Simulation summary

According to LAK + Boltzmann transport with a constant relaxation time, MoPt2 in #71 (r2SCAN-relaxed structure, a < b < c) (remark: the same calculation in r2SCAN missed its lab check on Hall coefficients for a constant mean free path; the lattice has imaginary phonons at 295 K in one or more functionals; so anisotropic that a polycrystal's value can lie far from the mean) has an ordinary low-field Hall coefficient R_H for B ∥ a at 295 K (negative for electrons) of 4.11 ×10⁻¹⁰ m³/C, an ordinary low-field Hall coefficient R_H for B ∥ b at 295 K (negative for electrons) of 0.849 ×10⁻¹⁰ m³/C, an ordinary weak-field Hall coefficient at 295 K with the field along the c axis (negative for electron-like carriers) of 1.80 ×10⁻¹⁰ m³/C and a 295 K ordinary Hall coeff. (low field, avg. over directions, − for electrons, + for holes) of 2.25 ×10⁻¹⁰ m³/C.
According to r²SCAN + Boltzmann transport with a constant relaxation time, Mo6Se8Y in #148 (r2SCAN-optimized geometry) (remark: this method missed its lab check on Hall coefficients for a constant mean free path; the mean Hall coefficient's sign depends on the scattering that is assumed; so anisotropic that a polycrystal's value can lie far from the mean) has an ordinary low-field Hall coefficient R_H for B ∥ a at 295 K (negative for electrons) of 13.2 ×10⁻¹⁰ m³/C, an ordinary weak-field Hall coefficient at 295 K with the field along the c axis (negative for electron-like carriers) of -13.2 ×10⁻¹⁰ m³/C and a 295 K ordinary Hall coeff. (low field, avg. over directions, − for electrons, + for holes) of 4.40 ×10⁻¹⁰ m³/C.
According to LAK + Boltzmann transport with a constant mean free path, Ir3Zr5 in #193 (r2SCAN-optimized geometry) (remark: the same calculation in r2SCAN missed its lab check; so anisotropic that a polycrystal's value can lie far from the mean) has an ordinary low-field Hall coefficient R_H for B ∥ a at 295 K (negative for electrons) of -0.310 ×10⁻¹⁰ m³/C, an ordinary weak-field Hall coefficient at 295 K with the field along the c axis (negative for electron-like carriers) of -11.7 ×10⁻¹⁰ m³/C and a 295 K ordinary Hall coeff. (low field, avg. over directions, − for electrons, + for holes) of -4.12 ×10⁻¹⁰ m³/C.
According to r²SCAN + Boltzmann transport with electron-phonon scattering, CGaV2 in #194 (remark: this method missed its lab check on Hall coefficients for a constant mean free path) has an ordinary low-field Hall coefficient R_H for B ∥ a at 295 K (negative for electrons) of -3.49 ×10⁻¹⁰ m³/C, an ordinary weak-field Hall coefficient at 295 K with the field along the c axis (negative for electron-like carriers) of 0.250 ×10⁻¹⁰ m³/C, a 295 K ordinary Hall coeff. (low field, avg. over directions, − for electrons, + for holes) of -2.25 ×10⁻¹⁰ m³/C and a μ_Hall (295 K, e-ph scattering only, from direction-averaged quantities) of 10 cm² V⁻¹ s⁻¹.
According to r²SCAN + SOC + Boltzmann transport with a constant relaxation time, α-Ge2Mo (DFT-r2SCAN optimised structure, b_0 < a_0 < c_0) (remark: the same calculation in r2SCAN missed its lab check on Hall coefficients for a constant mean free path; a component's sign depends on the scattering that is assumed) has an ordinary low-field Hall coefficient R_H for B ∥ a at 295 K (negative for electrons) of 5.20 ×10⁻¹⁰ m³/C, an ordinary low-field Hall coefficient R_H for B ∥ b at 295 K (negative for electrons) of -77.7 ×10⁻¹⁰ m³/C, an ordinary weak-field Hall coefficient at 295 K with the field along the c axis (negative for electron-like carriers) of -59.6 ×10⁻¹⁰ m³/C and a 295 K ordinary Hall coeff. (low field, avg. over directions, − for electrons, + for holes) of -44.0 ×10⁻¹⁰ m³/C.
According to PBEsol + Boltzmann transport with a constant relaxation time, LuCu2 in Imma (r2SCAN structure, axes a < b < c) (remark: the same calculation in r2SCAN missed its lab check on Hall coefficients for a constant mean free path) has an ordinary low-field Hall coefficient R_H for B ∥ a at 295 K (negative for electrons) of 0.157 ×10⁻¹⁰ m³/C, an ordinary low-field Hall coefficient R_H for B ∥ b at 295 K (negative for electrons) of 0.263 ×10⁻¹⁰ m³/C, an ordinary weak-field Hall coefficient at 295 K with the field along the c axis (negative for electron-like carriers) of 1.90 ×10⁻¹⁰ m³/C and a 295 K ordinary Hall coeff. (low field, avg. over directions, − for electrons, + for holes) of 0.774 ×10⁻¹⁰ m³/C.
According to r²SCAN + SOC + Boltzmann transport with a constant mean free path, Ca2MgPd2 in #71 (r2SCAN-relaxed structure, a < b < c) (remark: the same calculation in r2SCAN missed its lab check; the mean Hall coefficient's sign depends on the scattering that is assumed) has an ordinary low-field Hall coefficient R_H for B ∥ a at 295 K (negative for electrons) of 0.834 ×10⁻¹⁰ m³/C, an ordinary low-field Hall coefficient R_H for B ∥ b at 295 K (negative for electrons) of 0.772 ×10⁻¹⁰ m³/C, an ordinary weak-field Hall coefficient at 295 K with the field along the c axis (negative for electron-like carriers) of 0.075 ×10⁻¹⁰ m³/C and a 295 K ordinary Hall coeff. (low field, avg. over directions, − for electrons, + for holes) of 0.560 ×10⁻¹⁰ m³/C.
According to r²SCAN + Boltzmann transport with a constant mean free path, MgCu2-type W2Zr (r2SCAN-optimized geometry) (remark: this method missed its lab check; the mean Hall coefficient's sign depends on the scattering that is assumed; the bands' parts of the mean Hall coefficient nearly cancel, so unequal scattering could change even its sign) has a low-field ordinary Hall constant at 295 K (positive if hole-like) of -1.43 ×10⁻¹⁰ m³/C.
According to r²SCAN + Boltzmann transport with a constant relaxation time, B2 CdSc (r2SCAN-optimized geometry) (remark: this method missed its lab check on Hall coefficients for a constant mean free path) has a low-field ordinary Hall constant at 295 K (positive if hole-like) of 1.37 ×10⁻¹⁰ m³/C.
According to r²SCAN + SOC + Boltzmann transport with a constant relaxation time, Pd2Y3 in #148 (r2SCAN-optimized geometry) (remark: the same calculation in r2SCAN missed its lab check on Hall coefficients for a constant mean free path; a lower, magnetic state may exist) has an ordinary low-field Hall coefficient R_H for B ∥ a at 295 K (negative for electrons) of -3.28 ×10⁻¹⁰ m³/C, an ordinary weak-field Hall coefficient at 295 K with the field along the c axis (negative for electron-like carriers) of 0.693 ×10⁻¹⁰ m³/C and a 295 K ordinary Hall coeff. (low field, avg. over directions, − for electrons, + for holes) of -1.96 ×10⁻¹⁰ m³/C.
According to PBEsol + Boltzmann transport with a constant relaxation time, beta′-AgCd (r2SCAN-optimized geometry) (remark: the same calculation in r2SCAN missed its lab check on Hall coefficients for a constant mean free path; the lattice has imaginary phonons at 295 K in one or more functionals; the mean Hall coefficient's sign depends on the scattering that is assumed) has a low-field ordinary Hall constant at 295 K (positive if hole-like) of -0.074 ×10⁻¹⁰ m³/C.
According to PBEsol + Boltzmann transport with a constant relaxation time, alpha-NbPd3 (r2SCAN-optimized geometry) (remark: the same calculation in r2SCAN missed its lab check on Hall coefficients for a constant mean free path) has an ordinary low-field Hall coefficient R_H for B ∥ a at 295 K (negative for electrons) of 2.29 ×10⁻¹⁰ m³/C, an ordinary weak-field Hall coefficient at 295 K with the field along the c axis (negative for electron-like carriers) of 4.28 ×10⁻¹⁰ m³/C and a 295 K ordinary Hall coeff. (low field, avg. over directions, − for electrons, + for holes) of 2.95 ×10⁻¹⁰ m³/C.
At the r²SCAN + SOC + Boltzmann transport with a constant mean free path level, La7Ni16 in #121 (r2SCAN-optimized geometry) (remark: the same calculation in r2SCAN missed its lab check) shows an ordinary low-field Hall coefficient R_H for B ∥ a at 295 K (negative for electrons) of 4.28 ×10⁻¹⁰ m³/C, an ordinary weak-field Hall coefficient at 295 K with the field along the c axis (negative for electron-like carriers) of 3.46 ×10⁻¹⁰ m³/C and a 295 K ordinary Hall coeff. (low field, avg. over directions, − for electrons, + for holes) of 4.00 ×10⁻¹⁰ m³/C.
According to PBEsol + Boltzmann transport with a constant relaxation time, Li2LaTa2O7 in I4/mmm (r2SCAN structure) (remark: the same calculation in r2SCAN missed its lab check on Hall coefficients for a constant mean free path; the mean Hall coefficient's sign depends on the scattering that is assumed; so anisotropic that a polycrystal's value can lie far from the mean; numerically unsure, as it hardly conducts in one direction) has an ordinary low-field Hall coefficient R_H for B ∥ a at 295 K (negative for electrons) of 14.0 ×10⁻¹⁰ m³/C, an ordinary weak-field Hall coefficient at 295 K with the field along the c axis (negative for electron-like carriers) of -8.89 ×10⁻¹⁰ m³/C and a 295 K ordinary Hall coeff. (low field, avg. over directions, − for electrons, + for holes) of 6.35 ×10⁻¹⁰ m³/C.
According to PBEsol + Boltzmann transport with a constant mean free path, LaRh3 in P63/mmc (r2SCAN structure) (remark: the same calculation in r2SCAN missed its lab check) has an ordinary low-field Hall coefficient R_H for B ∥ a at 295 K (negative for electrons) of -2.46 ×10⁻¹⁰ m³/C, an ordinary weak-field Hall coefficient at 295 K with the field along the c axis (negative for electron-like carriers) of 2.68 ×10⁻¹⁰ m³/C and a 295 K ordinary Hall coeff. (low field, avg. over directions, − for electrons, + for holes) of -0.745 ×10⁻¹⁰ m³/C.
According to r²SCAN + SOC + Boltzmann transport with a constant relaxation time, In3S4 in Fd-3m (r2SCAN structure) (remark: the same calculation in r2SCAN missed its lab check on Hall coefficients for a constant mean free path) has a low-field ordinary Hall constant at 295 K (positive if hole-like) of -8.32 ×10⁻¹⁰ m³/C.
According to PBEsol + Boltzmann transport with a constant mean free path, Ag2GeLi in #225 (r2SCAN-optimized geometry) (remark: the same calculation in r2SCAN missed its lab check) has a low-field ordinary Hall constant at 295 K (positive if hole-like) of 2.11 ×10⁻¹⁰ m³/C.
At the r²SCAN + SOC + Boltzmann transport with a constant relaxation time level, NaCl-type SbSn (r2SCAN-optimized geometry) (remark: the same calculation in r2SCAN missed its lab check on Hall coefficients for a constant mean free path; without dispersion, so weakly bound layers or chains may lie too far apart) shows a low-field ordinary Hall constant at 295 K (positive if hole-like) of -1.85 ×10⁻¹⁰ m³/C.
At the r²SCAN + Boltzmann transport with a constant mean free path level, Ni3Sn-type MoRh3 (r2SCAN-optimized geometry) (remark: this method missed its lab check) shows an ordinary low-field Hall coefficient R_H for B ∥ a at 295 K (negative for electrons) of 0.359 ×10⁻¹⁰ m³/C, an ordinary weak-field Hall coefficient at 295 K with the field along the c axis (negative for electron-like carriers) of 2.13 ×10⁻¹⁰ m³/C and a 295 K ordinary Hall coeff. (low field, avg. over directions, − for electrons, + for holes) of 0.949 ×10⁻¹⁰ m³/C.
At the LAK + Boltzmann transport with a constant mean free path level, CLuRh3 in #221 (r2SCAN-optimized geometry) (remark: the same calculation in r2SCAN missed its lab check; the mean Hall coefficient's sign depends on the scattering that is assumed) shows a low-field ordinary Hall constant at 295 K (positive if hole-like) of -15.2 ×10⁻¹⁰ m³/C.
According to RPBE + Boltzmann transport with electron-phonon scattering, Hg2Sr in #191 (remark: the same calculation in r2SCAN missed its lab check on Hall coefficients for a constant mean free path; the lattice has imaginary phonons at 295 K in one or more functionals) has an ordinary low-field Hall coefficient R_H for B ∥ a at 295 K (negative for electrons) of 1.00 ×10⁻¹⁰ m³/C, an ordinary weak-field Hall coefficient at 295 K with the field along the c axis (negative for electron-like carriers) of -1.24 ×10⁻¹⁰ m³/C, a 295 K ordinary Hall coeff. (low field, avg. over directions, − for electrons, + for holes) of 0.253 ×10⁻¹⁰ m³/C and a μ_Hall (295 K, e-ph scattering only, from direction-averaged quantities) of 0.65 cm² V⁻¹ s⁻¹.
According to PBEsol + Boltzmann transport with a constant relaxation time, AuNa2Sn3 in #194 (r2SCAN-optimized geometry) (remark: the same calculation in r2SCAN missed its lab check on Hall coefficients for a constant mean free path; the mean Hall coefficient's sign depends on the scattering that is assumed) has an ordinary low-field Hall coefficient R_H for B ∥ a at 295 K (negative for electrons) of -14.0 ×10⁻¹⁰ m³/C, an ordinary weak-field Hall coefficient at 295 K with the field along the c axis (negative for electron-like carriers) of 9.12 ×10⁻¹⁰ m³/C and a 295 K ordinary Hall coeff. (low field, avg. over directions, − for electrons, + for holes) of -6.29 ×10⁻¹⁰ m³/C.
According to PBEsol + Boltzmann transport with a constant relaxation time, B2LaRu3 in #191 (r2SCAN-optimized geometry) (remark: the same calculation in r2SCAN missed its lab check on Hall coefficients for a constant mean free path) has an ordinary low-field Hall coefficient R_H for B ∥ a at 295 K (negative for electrons) of 1.44 ×10⁻¹⁰ m³/C, an ordinary weak-field Hall coefficient at 295 K with the field along the c axis (negative for electron-like carriers) of 0.559 ×10⁻¹⁰ m³/C and a 295 K ordinary Hall coeff. (low field, avg. over directions, − for electrons, + for holes) of 1.15 ×10⁻¹⁰ m³/C.
At the PBEsol + Boltzmann transport with a constant mean free path level, Ge2Li7 in #65 (geometry optimized at the r²SCAN level, axis convention c < a < b) (remark: the same calculation in r2SCAN missed its lab check; so anisotropic that a polycrystal's value can lie far from the mean) shows an ordinary low-field Hall coefficient R_H for B ∥ a at 295 K (negative for electrons) of -8.96 ×10⁻¹⁰ m³/C, an ordinary low-field Hall coefficient R_H for B ∥ b at 295 K (negative for electrons) of -9.57 ×10⁻¹⁰ m³/C, an ordinary weak-field Hall coefficient at 295 K with the field along the c axis (negative for electron-like carriers) of 4.74 ×10⁻¹⁰ m³/C and a 295 K ordinary Hall coeff. (low field, avg. over directions, − for electrons, + for holes) of -4.60 ×10⁻¹⁰ m³/C.
At the r²SCAN + Boltzmann transport with a constant relaxation time level, Li2PdH2 in I4/mmm (r2SCAN structure) (remark: this method missed its lab check on Hall coefficients for a constant mean free path; so anisotropic that a polycrystal's value can lie far from the mean) shows an ordinary low-field Hall coefficient R_H for B ∥ a at 295 K (negative for electrons) of -4.33 ×10⁻¹⁰ m³/C, an ordinary weak-field Hall coefficient at 295 K with the field along the c axis (negative for electron-like carriers) of -5.98 ×10⁻¹⁰ m³/C and a 295 K ordinary Hall coeff. (low field, avg. over directions, − for electrons, + for holes) of -4.88 ×10⁻¹⁰ m³/C.
At the PBEsol + Boltzmann transport with a constant relaxation time level, P2W in #36 (structure optimized with r2SCAN, axes chosen so that b > c > a) (remark: the same calculation in r2SCAN missed its lab check on Hall coefficients for a constant mean free path; a component's sign depends on the scattering that is assumed; so anisotropic that a polycrystal's value can lie far from the mean) shows an ordinary low-field Hall coefficient R_H for B ∥ a at 295 K (negative for electrons) of -16.5 ×10⁻¹⁰ m³/C, an ordinary low-field Hall coefficient R_H for B ∥ b at 295 K (negative for electrons) of -8.39 ×10⁻¹⁰ m³/C, an ordinary weak-field Hall coefficient at 295 K with the field along the c axis (negative for electron-like carriers) of -25.4 ×10⁻¹⁰ m³/C and a 295 K ordinary Hall coeff. (low field, avg. over directions, − for electrons, + for holes) of -16.7 ×10⁻¹⁰ m³/C.
At the RPBE + Boltzmann transport with electron-phonon scattering level, rock-salt AsSn in #225 (remark: the same calculation in r2SCAN missed its lab check on Hall coefficients for a constant mean free path; the phonons aren't converged) shows a low-field ordinary Hall constant at 295 K (positive if hole-like) of -2.10 ×10⁻¹⁰ m³/C and a phonon-limited Hall mobility μ_H at 295 K of 18 cm² V⁻¹ s⁻¹.
At the r²SCAN + Boltzmann transport with a constant relaxation time level, Ir3Lu2Si5 in #72 (geometry optimized at the r²SCAN level, axis convention c < a < b) (remark: this method missed its lab check on Hall coefficients for a constant mean free path) shows an ordinary low-field Hall coefficient R_H for B ∥ a at 295 K (negative for electrons) of 9.19 ×10⁻¹⁰ m³/C, an ordinary low-field Hall coefficient R_H for B ∥ b at 295 K (negative for electrons) of -1.84 ×10⁻¹⁰ m³/C, an ordinary weak-field Hall coefficient at 295 K with the field along the c axis (negative for electron-like carriers) of 6.18 ×10⁻¹⁰ m³/C and a 295 K ordinary Hall coeff. (low field, avg. over directions, − for electrons, + for holes) of 4.51 ×10⁻¹⁰ m³/C.
According to PBEsol + Boltzmann transport with a constant mean free path, LuNiSi2 in #63 (structure optimized with r2SCAN, axes chosen so that b > c > a) (remark: the same calculation in r2SCAN missed its lab check; a component's sign depends on the scattering that is assumed) has an ordinary low-field Hall coefficient R_H for B ∥ a at 295 K (negative for electrons) of 3.07 ×10⁻¹⁰ m³/C, an ordinary low-field Hall coefficient R_H for B ∥ b at 295 K (negative for electrons) of 0.652 ×10⁻¹⁰ m³/C, an ordinary weak-field Hall coefficient at 295 K with the field along the c axis (negative for electron-like carriers) of 0.610 ×10⁻¹⁰ m³/C and a 295 K ordinary Hall coeff. (low field, avg. over directions, − for electrons, + for holes) of 1.44 ×10⁻¹⁰ m³/C.
At the HSE06 + Boltzmann transport with a constant mean free path level, Ca2GaPd2 in #15 (r2SCAN-optimized geometry with lattice parameters b < c < a) (remark: the same calculation in r2SCAN missed its lab check; the mean Hall coefficient's sign depends on the scattering that is assumed; so anisotropic that a polycrystal's value can lie far from the mean) shows a 295 K ordinary Hall coeff. (low field, avg. over directions, − for electrons, + for holes) of 5.58 ×10⁻¹⁰ m³/C.
At the PBEsol + Boltzmann transport with a constant mean free path level, Co6Ge6Zr in #191 (r2SCAN-optimized geometry) (remark: the same calculation in r2SCAN missed its lab check; so anisotropic that a polycrystal's value can lie far from the mean) shows an ordinary low-field Hall coefficient R_H for B ∥ a at 295 K (negative for electrons) of 0.756 ×10⁻¹⁰ m³/C, an ordinary weak-field Hall coefficient at 295 K with the field along the c axis (negative for electron-like carriers) of 5.26 ×10⁻¹⁰ m³/C and a 295 K ordinary Hall coeff. (low field, avg. over directions, − for electrons, + for holes) of 2.26 ×10⁻¹⁰ m³/C.
According to PBEsol + Boltzmann transport with a constant relaxation time, SnSr in #63 (geometry optimized at the r²SCAN level, axis convention c < a < b) (remark: the same calculation in r2SCAN missed its lab check on Hall coefficients for a constant mean free path; the mean Hall coefficient's sign depends on the scattering that is assumed; so anisotropic that a polycrystal's value can lie far from the mean) has an ordinary low-field Hall coefficient R_H for B ∥ a at 295 K (negative for electrons) of -8.05 ×10⁻¹⁰ m³/C, an ordinary low-field Hall coefficient R_H for B ∥ b at 295 K (negative for electrons) of 12.6 ×10⁻¹⁰ m³/C, an ordinary weak-field Hall coefficient at 295 K with the field along the c axis (negative for electron-like carriers) of 3.58 ×10⁻¹⁰ m³/C and a 295 K ordinary Hall coeff. (low field, avg. over directions, − for electrons, + for holes) of 2.71 ×10⁻¹⁰ m³/C.